Computed values

| Crystal | Symmetry | Theory | Result |
|---|---|---|---|
| Fe7Ga intermetallic | I4/mmm | r2SCAN meta-GGA | magnetisation μ0M in r2SCAN 2.20 T; self-consistent anisotropy field in r2SCAN 0.4 T; self-consistent bound on the energy product in r2SCAN 603 kJ/m³; self-consistent magnetic hardness κ in r2SCAN 0.31 |
| FeCo3Ni3 intermetallic | I4mm | r2SCAN meta-GGA | magnetisation μ0M in r2SCAN 1.61 T; self-consistent anisotropy field in r2SCAN -0.75 T; self-consistent bound on the energy product in r2SCAN 0 kJ/m³; self-consistent magnetic hardness κ in r2SCAN 0.00 |
| Fe3Co4Ga intermetallic | P4/mmm | r2SCAN meta-GGA | magnetisation μ0M in r2SCAN 1.91 T |
| MgZr3Fe8 intermetallic | R3m | r2SCAN meta-GGA | magnetisation μ0M in r2SCAN 0.96 T |